With the study of a defect (r²SCAN, against HSE06's band edges), we obtain for a sodium vacancy in Na₃As in P6₃cm a ΔEf of the defect at midgap under optimal growth conditions for its formation of 0.81 eV.
With the study of a defect (r²SCAN, against HSE06's band edges), we obtain for an arsenic vacancy in CaMgZnAs₂ in P3m1 a ΔEf of the defect at midgap under optimal growth conditions for its formation of 2.32 eV.
Calculations on a hydrogen vacancy in K₃BeH₅ in I4/mcm with the study of a defect (r²SCAN+rVV10, against HSE06's band edges) yield a ΔEf of the defect at midgap under optimal growth conditions for its formation of 0.37 eV.